Relaxed structures from a DFT study of Cr on Mo's site at the 1/2⟨111⟩ 71° mixed dislocation in Mo (Im-3m)

They can include metastable forms and reference structures, such as a clean host or a free molecule. Learned potentials proposed many of the starting structures, and made any amorphous part.

The defect in the dipole's cell (CrMo608), relaxed in PBEsol with the first 420 atoms held:
609
Lattice="37.2058 0 -0.4518 1.2365 31.0146 0.4354 0 0 8.1315" pbc="T T T"
Mo 36.503 13.11 -0.17
Mo 28.993 4.07 -0.117
Mo 36.82 4.25 -0.085
Mo 21.181 4.267 -0.144
Mo 25.13 6.333 -0.12
Mo 32.86 6.316 -0.112
Mo 17.371 6.608 -0.111
Mo 28.992 8.49 -0.117
Mo 36.648 8.634 -0.127
Mo 21.357 8.67 -0.1
Mo 32.789 10.741 -0.128
Mo 25.204 10.775 -0.101
Mo 28.992 12.929 -0.115
Mo 21.506 13.174 -0.055
Mo 13.905 9.036 0.001
Mo 17.725 11.089 -0.047
Mo 14.124 13.567 0.037
Mo 17.855 15.637 0.018
Mo 10.41 11.468 0.111
Mo 10.399 15.875 0.106
Mo 6.924 9.01 0.228
Mo 6.688 13.537 0.182
Mo 2.95 15.581 0.2
Mo 3.434 6.584 0.337
Mo 3.089 11.046 0.273
Mo 3.693 2.279 0.429
Mo 7.634 4.643 0.438
Mo 38.205 30.953 0.424
Mo 7.77 0.3 0.521
Mo 15.705 0.194 0.643
Mo 11.747 2.535 0.604
Mo 19.779 2.158 0.719
Mo 15.888 4.507 0.737
Mo 11.963 6.821 0.708
Mo 35.222 15.301 0.719
Mo 35.569 2.031 0.842
Mo 31.592 4.093 0.797
Mo 23.794 4.17 0.767
Mo 27.705 6.286 0.785
Mo 35.445 6.386 0.794
Mo 19.969 6.503 0.786
Mo 31.546 8.502 0.784
Mo 23.896 8.584 0.795
Mo 16.336 8.886 0.841
Mo 27.727 10.72 0.792
Mo 35.31 10.815 0.764
Mo 20.198 10.967 0.831
Mo 31.505 12.939 0.774
Mo 23.987 13.062 0.827
Mo 16.582 13.432 0.902
Mo 20.321 15.509 0.894
Mo 5.072 28.987 0.946
Mo 9.275 9.206 1.041
Mo 12.848 11.391 0.952
Mo 9.16 13.642 1.036
Mo 12.898 15.846 0.98
Mo 16.654 17.957 0.961
Mo 9.136 18.08 1.014
Mo 5.331 20.204 1.024
Mo 12.914 20.298 0.997
Mo 16.745 22.435 0.993
Mo 9.094 22.517 1.004
Mo 5.196 24.632 0.994
Mo 12.935 24.733 1.003
Mo 16.847 26.849 1.021
Mo 9.049 26.926 0.991
Mo 12.955 29.146 1.013
Mo 5.542 11.198 1.137
Mo 5.418 15.718 1.07
Mo 1.664 17.777 1.082
Mo 6.079 6.699 1.244
Mo 1.978 8.735 1.219
Mo 1.771 13.242 1.159
Mo 2.253 4.361 1.279
Mo 2.436 0.066 1.365
Mo 6.379 2.417 1.367
Mo 10.411 0.344 1.469
Mo 10.405 4.759 1.465
Mo 18.37 0.067 1.57
Mo 14.434 2.425 1.569
Mo 37.691 15.438 1.589
Mo 26.396 4.1 1.68
Mo 34.199 4.157 1.712
Mo 18.549 4.379 1.656
Mo 30.28 6.28 1.691
Mo 22.553 6.41 1.687
Mo 14.726 6.717 1.691
Mo 26.442 8.519 1.693
Mo 34.1 8.553 1.686
Mo 18.83 8.77 1.719
Mo 30.258 10.707 1.687
Mo 22.694 10.862 1.719
Mo 26.483 12.975 1.71
Mo 34.012 13.005 1.66
Mo 15.277 11.234 1.798
Mo 19.039 13.299 1.776
Mo 19.135 17.845 1.843
Mo 11.562 9.219 1.891
Mo 11.65 13.653 1.893
Mo 7.902 15.827 1.942
Mo 15.384 15.757 1.855
Mo 11.649 18.09 1.903
Mo 15.437 20.244 1.889
Mo 7.852 20.278 1.916
Mo 3.993 22.384 1.915
Mo 11.648 22.529 1.905
Mo 7.78 24.703 1.9
Mo 15.511 24.686 1.909
Mo 3.821 26.769 1.873
Mo 11.648 26.949 1.905
Mo 7.714 29.086 1.871
Mo 15.577 29.082 1.937
Mo 7.973 11.368 1.982
Mo 4.231 13.387 2.03
Mo 4.138 17.908 1.959
Mo 0.83 6.478 2.149
Mo 4.482 8.855 2.097
Mo 0.609 10.919 2.105
Mo 1.02 2.149 2.216
Mo 4.919 4.491 2.198
Mo 8.834 6.815 2.218
Mo 5.109 0.192 2.293
Mo 9.07 2.532 2.331
Mo 13.05 0.301 2.416
Mo 17.114 2.289 2.507
Mo 13.177 4.653 2.495
Mo 36.503 13.11 2.54
Mo 28.993 4.07 2.593
Mo 36.82 4.25 2.625
Mo 21.181 4.267 2.567
Mo 25.13 6.333 2.59
Mo 32.86 6.316 2.599
Mo 17.371 6.608 2.6
Mo 28.992 8.49 2.594
Mo 36.648 8.634 2.584
Mo 21.357 8.67 2.61
Mo 32.789 10.741 2.583
Mo 25.204 10.775 2.61
Mo 28.992 12.929 2.596
Mo 13.905 9.036 2.712
Mo 17.725 11.089 2.663
Mo 21.506 13.174 2.656
Mo 14.124 13.567 2.748
Mo 17.855 15.637 2.729
Mo 2.414 28.87 2.735
Mo 10.41 11.467 2.822
Mo 10.399 15.875 2.816
Mo 6.629 18.014 2.839
Mo 14.158 18.044 2.789
Mo 2.826 20.1 2.846
Mo 17.947 20.157 2.78
Mo 10.383 20.311 2.812
Mo 6.541 22.465 2.813
Mo 14.199 22.5 2.805
Mo 2.604 24.541 2.802
Mo 10.36 24.739 2.807
Mo 6.441 26.862 2.786
Mo 14.244 26.919 2.819
Mo 10.339 29.147 2.796
Mo 6.924 9.01 2.939
Mo 6.688 13.537 2.893
Mo 2.95 15.581 2.911
Mo 18.212 28.98 2.86
Mo 3.434 6.584 3.047
Mo 3.089 11.046 2.983
Mo 3.693 2.279 3.139
Mo 7.634 4.643 3.148
Mo 38.205 30.953 3.135
Mo 7.77 0.3 3.232
Mo 11.747 2.535 3.315
Mo 15.705 0.194 3.353
Mo 19.779 2.158 3.43
Mo 15.888 4.507 3.448
Mo 11.963 6.821 3.419
Mo 35.222 15.301 3.429
Mo 31.592 4.093 3.508
Mo 23.794 4.17 3.477
Mo 27.705 6.286 3.495
Mo 35.445 6.386 3.505
Mo 19.969 6.503 3.497
Mo 31.546 8.502 3.495
Mo 23.896 8.584 3.505
Mo 27.727 10.72 3.502
Mo 35.31 10.815 3.475
Mo 20.198 10.967 3.542
Mo 31.505 12.939 3.485
Mo 23.987 13.062 3.537
Mo 35.569 2.031 3.553
Mo 16.336 8.886 3.552
Mo 16.582 13.432 3.612
Mo 20.321 15.509 3.605
Mo 12.848 11.391 3.662
Mo 9.16 13.642 3.746
Mo 12.898 15.846 3.691
Mo 16.654 17.957 3.672
Mo 9.136 18.08 3.725
Mo 5.331 20.204 3.735
Mo 12.914 20.298 3.707
Mo 16.745 22.435 3.704
Mo 9.094 22.517 3.714
Mo 5.196 24.632 3.704
Mo 12.935 24.733 3.714
Mo 16.847 26.849 3.732
Mo 9.049 26.926 3.701
Mo 5.072 28.987 3.657
Mo 12.955 29.146 3.724
Mo 9.274 9.205 3.752
Mo 5.542 11.198 3.848
Mo 5.418 15.718 3.78
Mo 1.664 17.777 3.792
Mo 1.978 8.735 3.929
Mo 1.771 13.242 3.869
Mo 2.253 4.361 3.99
Mo 6.079 6.699 3.954
Mo 2.436 0.066 4.075
Mo 6.379 2.417 4.078
Mo 10.411 0.344 4.179
Mo 10.405 4.759 4.176
Mo 18.37 0.067 4.28
Mo 14.434 2.425 4.279
Mo 37.691 15.438 4.299
Mo 26.396 4.1 4.39
Mo 34.199 4.157 4.423
Mo 18.549 4.379 4.367
Mo 30.28 6.28 4.402
Mo 22.553 6.41 4.398
Mo 14.726 6.717 4.402
Mo 26.442 8.519 4.404
Mo 34.1 8.553 4.396
Mo 18.83 8.77 4.429
Mo 30.258 10.707 4.397
Mo 22.694 10.862 4.429
Mo 26.483 12.975 4.42
Mo 34.012 13.005 4.37
Mo 15.277 11.234 4.509
Mo 19.039 13.299 4.487
Mo 11.562 9.219 4.602
Mo 11.65 13.653 4.603
Mo 15.384 15.757 4.565
Mo 19.135 17.845 4.553
Mo 11.649 18.09 4.613
Mo 15.437 20.244 4.6
Mo 7.852 20.278 4.627
Mo 3.993 22.384 4.626
Mo 11.648 22.529 4.616
Mo 7.78 24.703 4.61
Mo 15.511 24.686 4.619
Mo 3.821 26.769 4.584
Mo 11.648 26.949 4.616
Mo 7.714 29.086 4.581
Mo 15.577 29.082 4.647
Mo 7.973 11.368 4.693
Mo 4.231 13.387 4.741
Mo 7.902 15.827 4.653
Mo 4.138 17.908 4.669
Mo 4.482 8.855 4.808
Mo 0.609 10.919 4.816
Mo 1.02 2.149 4.926
Mo 4.919 4.491 4.909
Mo 0.83 6.478 4.86
Mo 8.834 6.815 4.928
Mo 5.109 0.192 5.004
Mo 9.07 2.532 5.041
Mo 13.05 0.301 5.126
Mo 17.114 2.289 5.218
Mo 13.177 4.653 5.205
Mo 28.993 4.07 5.304
Mo 36.82 4.25 5.336
Mo 21.181 4.267 5.277
Mo 25.13 6.333 5.301
Mo 32.86 6.316 5.309
Mo 17.371 6.608 5.31
Mo 28.992 8.49 5.304
Mo 36.648 8.634 5.294
Mo 21.357 8.67 5.321
Mo 32.788 10.741 5.293
Mo 25.204 10.775 5.32
Mo 28.992 12.929 5.307
Mo 36.503 13.11 5.251
Mo 13.905 9.036 5.422
Mo 17.725 11.089 5.374
Mo 21.506 13.174 5.366
Mo 17.855 15.637 5.439
Mo 2.414 28.87 5.445
Mo 10.41 11.467 5.532
Mo 14.124 13.567 5.459
Mo 10.399 15.875 5.527
Mo 14.158 18.044 5.5
Mo 17.947 20.157 5.49
Mo 10.383 20.311 5.522
Mo 6.541 22.465 5.524
Mo 14.199 22.5 5.516
Mo 2.604 24.541 5.512
Mo 10.36 24.739 5.518
Mo 6.441 26.862 5.497
Mo 14.244 26.919 5.529
Mo 10.339 29.147 5.507
Mo 6.924 9.01 5.649
Mo 6.688 13.537 5.603
Mo 2.95 15.581 5.621
Mo 6.629 18.014 5.55
Mo 2.826 20.1 5.556
Mo 18.212 28.98 5.57
Mo 3.089 11.046 5.694
Mo 3.693 2.279 5.85
Mo 3.434 6.584 5.758
Mo 38.205 30.953 5.845
Mo 7.77 0.3 5.942
Mo 7.634 4.642 5.859
Mo 11.747 2.535 6.025
Mo 15.705 0.194 6.064
Mo 19.779 2.158 6.14
Mo 11.963 6.821 6.129
Mo 35.222 15.301 6.14
Mo 31.592 4.093 6.218
Mo 23.794 4.17 6.188
Mo 15.888 4.507 6.158
Mo 27.705 6.286 6.206
Mo 35.445 6.386 6.215
Mo 19.969 6.503 6.207
Mo 31.546 8.502 6.205
Mo 23.896 8.584 6.216
Mo 27.727 10.72 6.213
Mo 35.31 10.815 6.185
Mo 31.505 12.939 6.195
Mo 23.987 13.062 6.248
Mo 35.569 2.031 6.263
Mo 16.336 8.886 6.262
Mo 20.198 10.967 6.252
Mo 16.582 13.432 6.323
Mo 20.321 15.509 6.315
Mo 12.848 11.39 6.373
Mo 12.898 15.846 6.401
Mo 16.654 17.957 6.382
Mo 9.136 18.08 6.435
Mo 5.331 20.204 6.445
Mo 12.914 20.298 6.418
Mo 16.745 22.435 6.415
Mo 9.094 22.517 6.425
Mo 5.196 24.632 6.415
Mo 12.935 24.733 6.424
Mo 16.847 26.849 6.442
Mo 9.049 26.926 6.412
Mo 5.072 28.987 6.367
Mo 12.955 29.146 6.434
Mo 9.274 9.206 6.463
Mo 9.16 13.642 6.457
Mo 5.418 15.718 6.491
Mo 1.664 17.777 6.503
Mo 1.978 8.735 6.64
Mo 5.542 11.198 6.558
Mo 1.771 13.242 6.58
Mo 2.253 4.361 6.7
Mo 6.079 6.699 6.665
Mo 2.436 0.066 6.786
Mo 6.379 2.417 6.789
Mo 10.411 0.344 6.89
Mo 10.405 4.758 6.887
Mo 18.37 0.067 6.991
Mo 14.434 2.425 6.99
Mo 37.691 15.438 7.009
Mo 26.396 4.1 7.101
Mo 34.199 4.157 7.134
Mo 18.549 4.379 7.078
Mo 30.28 6.28 7.113
Mo 22.553 6.41 7.109
Mo 14.726 6.717 7.113
Mo 26.442 8.519 7.115
Mo 34.1 8.553 7.107
Mo 18.83 8.77 7.14
Mo 30.258 10.707 7.108
Mo 22.694 10.862 7.14
Mo 26.483 12.975 7.131
Mo 34.012 13.005 7.081
Mo 15.277 11.234 7.22
Mo 19.039 13.299 7.198
Mo 11.562 9.219 7.313
Mo 11.65 13.653 7.314
Mo 15.384 15.757 7.276
Mo 19.135 17.845 7.264
Mo 11.649 18.09 7.324
Mo 15.437 20.244 7.311
Mo 7.852 20.278 7.338
Mo 3.993 22.384 7.337
Mo 11.648 22.529 7.327
Mo 7.78 24.703 7.321
Mo 15.511 24.686 7.33
Mo 3.821 26.769 7.295
Mo 11.648 26.949 7.327
Mo 7.714 29.086 7.292
Mo 7.973 11.368 7.404
Mo 7.902 15.827 7.364
Mo 4.138 17.908 7.38
Mo 15.577 29.082 7.358
Mo 4.482 8.855 7.519
Mo 0.609 10.919 7.527
Mo 4.231 13.387 7.452
Mo 1.02 2.149 7.637
Mo 4.919 4.491 7.62
Mo 0.83 6.478 7.571
Mo 8.834 6.815 7.639
Mo 5.109 0.192 7.715
Mo 13.05 0.301 7.837
Mo 9.07 2.532 7.752
Mo 17.114 2.289 7.929
Mo 13.177 4.653 7.916
Mo 14.158 18.044 8.211
Mo 17.947 20.157 8.201
Mo 10.383 20.311 8.233
Mo 6.541 22.465 8.235
Mo 14.199 22.5 8.227
Mo 2.604 24.541 8.223
Mo 10.36 24.739 8.229
Mo 6.441 26.862 8.208
Mo 14.244 26.919 8.24
Mo 2.414 28.87 8.156
Mo 10.339 29.147 8.218
Mo 6.629 18.014 8.261
Mo 2.826 20.1 8.267
Mo 18.212 28.98 8.281
Mo 32.737 15.194 -0.155
Mo 25.064 1.935 -0.148
Mo 32.925 1.931 -0.082
Mo 25.259 15.265 -0.066
Mo 21.603 17.72 0.012
Mo 25.365 19.785 -0.011
Mo 21.811 22.248 0.069
Mo 25.932 24.295 0.1
Mo 22.094 26.639 0.132
Mo 26.21 28.586 0.223
Mo 22.273 30.951 0.219
Mo 30.209 26.226 0.342
Mo 30.229 30.671 0.322
Mo 34.258 28.598 0.423
Mo 34.56 24.318 0.546
Mo 35.099 19.82 0.651
Mo 31.374 21.799 0.738
Mo 27.685 1.871 0.776
Mo 27.743 15.177 0.807
Mo 31.478 17.383 0.751
Mo 27.798 19.652 0.834
Mo 24.062 17.588 0.887
Mo 24.305 22.132 0.943
Mo 20.443 20.051 0.956
Mo 1.457 22.284 1.022
Mo 20.673 24.515 1.001
Mo 1.181 26.657 0.962
Cr 28.649 24.269 1.113
Mo 24.757 26.506 1.051
Mo 20.863 28.86 1.069
Mo 24.938 30.821 1.147
Mo 28.893 28.474 1.188
Mo 32.869 30.715 1.269
Mo 33.002 26.371 1.353
Mo 36.947 28.739 1.361
Mo 37.552 19.972 1.516
Mo 37.206 24.435 1.453
Mo 22.429 2.037 1.64
Mo 33.951 17.482 1.606
Mo 33.719 22.007 1.561
Mo 30.301 1.87 1.703
Mo 30.24 15.148 1.682
Mo 30.225 19.57 1.673
Mo 22.787 15.382 1.77
Mo 26.521 17.46 1.75
Mo 22.917 19.929 1.835
Mo 26.74 21.996 1.781
Mo 19.284 22.349 1.888
Mo 23.272 24.409 1.897
Mo 19.461 26.752 1.932
Mo 27.477 26.338 1.997
Mo 23.53 28.727 1.993
Mo 27.592 30.713 2.085
Mo 31.566 28.477 2.169
Mo 35.53 30.825 2.206
Mo 31.8 24.194 2.284
Mo 35.72 26.527 2.302
Mo 36.159 22.163 2.403
Mo 36.41 17.631 2.469
Mo 32.669 19.648 2.517
Mo 25.064 1.935 2.563
Mo 32.926 1.931 2.628
Mo 32.737 15.195 2.556
Mo 25.259 15.265 2.644
Mo 28.991 17.375 2.604
Mo 29.089 21.864 2.58
Mo 21.603 17.72 2.722
Mo 25.366 19.789 2.698
Mo 21.811 22.248 2.779
Mo 25.918 24.3 2.804
Mo 18.089 24.609 2.811
Mo 22.094 26.638 2.842
Mo 26.212 28.586 2.933
Mo 22.273 30.95 2.93
Mo 30.232 26.252 3.036
Mo 30.229 30.67 3.032
Mo 34.258 28.599 3.133
Mo 34.559 24.319 3.257
Mo 35.098 19.819 3.362
Mo 27.685 1.871 3.486
Mo 27.743 15.177 3.517
Mo 31.478 17.382 3.462
Mo 27.797 19.647 3.542
Mo 31.369 21.811 3.455
Mo 24.062 17.587 3.596
Mo 20.443 20.051 3.667
Mo 24.305 22.132 3.654
Mo 1.457 22.283 3.733
Mo 20.673 24.515 3.712
Mo 1.182 26.657 3.672
Mo 28.669 24.199 3.759
Mo 24.758 26.506 3.762
Mo 20.863 28.86 3.78
Mo 28.892 28.475 3.897
Mo 24.938 30.821 3.857
Mo 32.869 30.715 3.979
Mo 33.003 26.37 4.063
Mo 36.946 28.739 4.071
Mo 37.552 19.972 4.227
Mo 37.206 24.435 4.163
Mo 33.951 17.482 4.317
Mo 33.718 22.008 4.271
Mo 30.301 1.87 4.414
Mo 22.429 2.038 4.35
Mo 30.24 15.149 4.393
Mo 30.227 19.566 4.382
Mo 22.787 15.382 4.48
Mo 26.521 17.46 4.461
Mo 22.918 19.929 4.545
Mo 26.738 21.985 4.487
Mo 19.284 22.349 4.598
Mo 23.271 24.409 4.608
Mo 19.461 26.752 4.643
Mo 27.468 26.354 4.721
Mo 23.53 28.726 4.704
Mo 27.592 30.713 4.796
Mo 31.568 28.481 4.883
Mo 35.53 30.825 4.917
Mo 31.801 24.2 4.994
Mo 35.719 26.526 5.013
Mo 36.159 22.163 5.113
Mo 36.41 17.631 5.18
Mo 32.667 19.651 5.227
Mo 25.064 1.935 5.273
Mo 32.925 1.931 5.339
Mo 32.737 15.194 5.266
Mo 28.992 17.375 5.316
Mo 29.078 21.819 5.312
Mo 25.258 15.264 5.354
Mo 21.604 17.72 5.433
Mo 25.366 19.785 5.408
Mo 21.81 22.249 5.489
Mo 25.919 24.297 5.522
Mo 18.089 24.609 5.522
Mo 22.094 26.638 5.553
Mo 26.21 28.587 5.644
Mo 22.273 30.951 5.64
Mo 30.229 30.67 5.743
Mo 30.231 26.251 5.753
Mo 34.257 28.598 5.844
Mo 34.558 24.319 5.969
Mo 35.098 19.819 6.072
Mo 27.685 1.871 6.197
Mo 27.743 15.177 6.228
Mo 31.478 17.383 6.172
Mo 31.365 21.815 6.167
Mo 24.062 17.587 6.307
Mo 27.799 19.646 6.26
Mo 20.443 20.051 6.377
Mo 24.303 22.131 6.364
Mo 1.457 22.284 6.443
Mo 20.673 24.515 6.423
Mo 1.181 26.657 6.383
Mo 28.678 24.207 6.544
Mo 24.756 26.504 6.475
Mo 20.863 28.86 6.49
Mo 28.894 28.477 6.61
Mo 24.937 30.822 6.568
Mo 32.869 30.715 6.69
Mo 32.999 26.371 6.777
Mo 36.947 28.739 6.782
Mo 37.552 19.973 6.937
Mo 37.206 24.435 6.874
Mo 33.951 17.482 7.027
Mo 33.719 22.007 6.979
Mo 30.301 1.87 7.124
Mo 22.429 2.037 7.061
Mo 30.24 15.149 7.103
Mo 30.225 19.568 7.097
Mo 22.787 15.382 7.191
Mo 26.52 17.459 7.172
Mo 26.73 21.972 7.194
Mo 22.917 19.928 7.255
Mo 19.284 22.349 7.309
Mo 23.271 24.409 7.32
Mo 27.468 26.354 7.438
Mo 19.461 26.752 7.353
Mo 23.529 28.727 7.414
Mo 27.592 30.713 7.507
Mo 31.565 28.478 7.593
Mo 35.53 30.825 7.627
Mo 31.798 24.194 7.712
Mo 35.72 26.527 7.723
Mo 36.159 22.163 7.823
Mo 36.41 17.631 7.89
Mo 32.667 19.65 7.936
Mo 28.991 17.375 8.026
Mo 29.07 21.887 8.043
Mo 18.089 24.609 8.233
